formula  symmetry  theory  principal EFG component Vzz at the N site [×10²¹ V/m²]  (Vxx − Vyy)/Vzz at the N site  N NQCC (absolute value) [MHz]  highest N NQR frequency [MHz]  principal EFG component Vzz at the Cl site [×10²¹ V/m²]  (Vxx − Vyy)/Vzz at the Cl site
C14H10ClNO2  P-1, #2  r²SCAN+rVV10  -8.51  0.08  4.21  3.24  35.8  0.10